Within DFT (PBEsol), ZnO (space group P6_3mc, hexagonal) (WZ structure, constant hydrostatic P = 4 GPa, tension ∥ [2-1-10], other σij relaxed, σ and ε referenced to the hydrostatic state at P) is found to have a true tensile stress (at 15% tensile strain) of 13.1 GPa, a true tensile stress (at 16.4% tensile strain) of 13.4 GPa, a true tensile stress (at 17.5% tensile strain) of 13.2 GPa, a true tensile stress (at 17.8% tensile strain) of 13.1 GPa, a true tensile stress (at 18.1% tensile strain) of 12.3 GPa and a true tensile stress (at 18.8% tensile strain) of -6.40 GPa.

An ordered alloy with Cd on 1 of 8 In sites in InP (space group F-43m) (neutral In7CdP8 cell of symmetry F-43m, in tension along [111], other stresses relaxed) was studied in RPBE, where its true tensile stress (at 1% tensile strain) equals 0.78 GPa, its true tensile stress (at 2.5% tensile strain) equals 1.94 GPa, its true tensile stress (at 5% tensile strain) equals 3.88 GPa, its true tensile stress (at 7.5% tensile strain) equals 5.73 GPa, its true tensile stress (at 10% tensile strain) equals 7.38 GPa and its true tensile stress (at 12.5% tensile strain) equals 8.64 GPa.

Ge3N4 (space group P6_3/m, hexagonal) (β-Si3N4 type, [2-1-10] tension, other stress components relaxed) was studied in DFT (r2SCAN), where its true tensile stress (at 15% tensile strain) equals 33.6 GPa, its true tensile stress (at 17.5% tensile strain) equals 37.1 GPa, its true tensile stress (at 18.8% tensile strain) equals 38.4 GPa and its true tensile stress (at 19.4% tensile strain) equals 38.6 GPa.

TaAl3 (space group I4/mmm, tetragonal) (TiAl3-type (D022) structure, pulled in tension along [001] under a constant hydrostatic pressure of 8 GPa, other stresses allowed to relax, with stress and strain zeroed at the pressurized state) was studied in DFT (PBEsol), where its true tensile stress (at 1% tensile strain) equals 3.09 GPa, its true tensile stress (at 2.5% tensile strain) equals 7.53 GPa, its true tensile stress (at 5% tensile strain) equals 14.4 GPa, its true tensile stress (at 7.5% tensile strain) equals 20.5 GPa, its true tensile stress (at 10% tensile strain) equals 25.7 GPa and its true tensile stress (at 12.5% tensile strain) equals 30.1 GPa.

Within DFT (PBEsol), CuZn (space group Pm-3m) (in tension along [111], other stresses relaxed) (remark: past the first instability in r2SCAN) is found to have a true tensile stress (at 20% tensile strain) of 15.6 GPa.

An ordered substitutional alloy with V occupying 1/8 of the Ti sites in TiN (space group Fm-3m, cubic) (neutral Ti7VN8 cell of symmetry Fm-3m, in tension along [100], other stresses relaxed) was studied in DFT (r2SCAN), where its true tensile stress (at 15% tensile strain) equals 34.0 GPa, its true tensile stress (at 17.5% tensile strain) equals 33.4 GPa and its true tensile stress (at 20% tensile strain) equals 32.2 GPa.

Within DFT (r2SCAN), ScN (space group Fm-3m) (in tension along [100], other stresses relaxed) is found to have a true tensile stress (at 1% tensile strain) of 3.47 GPa and a true tensile stress (at 2.5% tensile strain) of 7.94 GPa.

An ordered alloy with C on 1 of 8 N sites in AlN (space group P63mc) (wurtzite structure, neutral Al8N7C cell of symmetry Cm, in tension along [0001], other stresses relaxed) was studied in DFT (r2SCAN) (remark: the structure may change to another form before the highest stress; the cell distorts with no load, and only one orientation of that was followed), where its true tensile stress (at 18.4% tensile strain) equals 39.0 GPa.